Within PBEsol+U, the point defect Be$_{Si}$ in magnesium orthosilicate (Mg$_{2}$SiO$_{4}$) (P$\bar{3}$m1, No. 164) (1/6 substitution) is found to have a total magnetization of the cell of 1.999 μB and a maximum atom-resolved spin moment of 0.414 μB.

Within HSE06, a rock salt neodymium nitride(110) slab (3.5 Å thick layer) (remark: doubtful) is found to have an electron affinity χ of 1.31 eV.